ZrFe2–AlGaN2(10-10) interface
functional: r2SCAN with HSE06 band edges
remark: this method failed its lab check
n-SBH: 1.76 eV
p-SBH: 2.42 eV

Pm-3m RuAl(110) on P-4m2 AlInP2(112) [zincblende (110)]
functional: r2SCAN+rVV10 with HSE06 band edges
remark: this method failed a lab check: a barrier's change between two metals on one substrate
n-SBH: 0.94 eV
p-SBH: 1.24 eV

Na(110) contact to WS2(0001)
functional: r2SCAN+rVV10 with HSE06 band edges
remark: this method failed a lab check: a barrier's change between two metals on one substrate
n-SBH: 0.42 eV
p-SBH: 1.08 eV

RuB2 on BP(001)
functional: r2SCAN with HSE06 band edges
remark: this method failed its lab check
n-SBH: 1.25 eV
p-SBH: 0.70 eV